Simulation summary

Task: estimate the r2SCAN with HSE06 band edges result for a crystalline Ti₃Ir electrode on a-HfSiO₄ (remark: a learned potential made the glass; doubtful).
Answer: hole Schottky barrier 4.701 eV

Task: estimate the r2SCAN with HSE06 band edges result for a crystalline Ti electrode on a-ZrO₂ (remark: a learned potential made the glass; doubtful).
Answer: hole Schottky barrier 4.228 eV

Task: estimate the r2SCAN with HSE06 band edges result for crystalline TiC on amorphous ZrO2 with 7 O/nm² between them (remark: a learned potential made the glass; doubtful).
Answer: hole Schottky barrier 4.199 eV

Q: What does r2SCAN with HSE06 band edges give for crystalline Rh on amorphous ZrO2 with 4.5 O/nm² between them (remark: a learned potential made the glass; doubtful)?
A: The hole Schottky barrier is 2.643 eV.

Task: estimate the r2SCAN with HSE06 band edges result for a largely disordered Ta₃Ba electrode on a-Al₂O₃, with 7 O/nm² at the interface (remark: a learned potential made the glass; doubtful).
Answer: hole Schottky barrier 5.171 eV

Q: What does r2SCAN with HSE06 band edges give for a Ni₃Tc electrode on a-HfSiO₄ (remark: a learned potential made the glass; doubtful)?
A: The hole Schottky barrier is 4.102 eV.

Q: What does r2SCAN with HSE06 band edges give for W3Hf on amorphous HfO2 (remark: a learned potential made the glass; doubtful)?
A: The hole Schottky barrier is 4.206 eV.

Task: estimate the r2SCAN with HSE06 band edges result for a crystalline Hf₃WN₄ electrode on a-Al₂O₃, with 4.5 O/nm² at the interface (remark: a learned potential made the glass; doubtful).
Answer: hole Schottky barrier 3.891 eV

Task: estimate the r2SCAN+rVV10 with HSE06 band edges result for a Pt(100) contact to 1L-Bi₂Se₃ (remark: the sheet didn't stay whole; this method failed a lab check: a barrier's change between two contacts, against spectra).
Answer: hole Schottky barrier 1.39 eV

Task: estimate the r2SCAN with HSE06 band edges result for largely disordered Tl3Ag on amorphous ZrO2 (remark: a learned potential made the glass; doubtful).
Answer: hole Schottky barrier 4.139 eV

Task: estimate the r2SCAN with HSE06 band edges result for a CoCr electrode on a-ZrO₂ (remark: a learned potential made the glass; doubtful).
Answer: hole Schottky barrier 3.711 eV

Q: What does r2SCAN with HSE06 band edges give for a Ni₃Al electrode on a-ZrO₂ (remark: a learned potential made the glass; doubtful)?
A: The hole Schottky barrier is 3.756 eV.

Q: What does r2SCAN with HSE06 band edges give for a crystalline Zr₃TiC₄ electrode on a-Al₂O₃, with 7 O/nm² at the interface (remark: a learned potential made the glass; doubtful)?
A: The hole Schottky barrier is 3.815 eV.

Task: estimate the r2SCAN with hybrid band edges result for the a-GaLuO₃/4H-SiC heterojunction (remark: a learned potential made the glass).
Answer: hole tunneling barrier 2.473 eV

Q: What does r2SCAN with hybrid band edges give for the a-Al₀.₈Ca₀.₂O₁.₄/4H-SiC heterojunction (remark: a learned potential made the glass)?
A: The hole tunneling barrier is 2.498 eV.

Q: What does r2SCAN with HSE06 band edges give for a largely disordered Pb₃Ru electrode on a-Al₂O₃, with 7 O/nm² at the interface (remark: a learned potential made the glass; doubtful)?
A: The hole Schottky barrier is 3.563 eV.